BiSbAs2 in Pm by r2SCAN+SOC -> density of states within about 0.4 eV of the Fermi energy 0.146 states/eV per atom
AgRh3Ni5 in Fmm2 by DFT-LDA -> density of states within about 0.4 eV of the Fermi energy 1.578 states/eV per atom, spin polarization near E_F -29.28 %, largest local spin magnetic moment μ_spin 0.681 μ_B
CuNi3Sn2Sb in Cm by DFT (PBEsol) -> density of states within about 0.4 eV of the Fermi energy 0.465 states/eV per atom
TaNi in P4/mmm, neutral B interstitial, 32-atom cell by r2SCAN meta-GGA -> density of states within about 0.4 eV of the Fermi energy 0.847 states/eV per atom
BaLaPt8B2 in P6/mmm by r2SCAN meta-GGA -> density of states within about 0.4 eV of the Fermi energy 0.383 states/eV per atom
ordered LaAgSi0.5Sn0.5 in P3m1, neutral silicon vacancy defect (VSi), 24-atom cell by HISS (remark: doubtful: the cells may differ in a second way, such as a distortion that only some of them made, so their differences needn't come from the stated change) -> density of states within about 0.4 eV of the Fermi energy 0.329 states/eV per atom
Ti2Mo2C3 in R-3m, nitrogen dopant on a carbon site (NC) (next to 6 Ti), 1 in 12 by r2SCAN meta-GGA -> density of states within about 0.4 eV of the Fermi energy 0.292 states/eV per atom
L12 Ni3Sn, titanium dopant on a nickel site (TiNi), 1 in 24 by HSEsol -> density of states within about 0.4 eV of the Fermi energy 0.360 states/eV per atom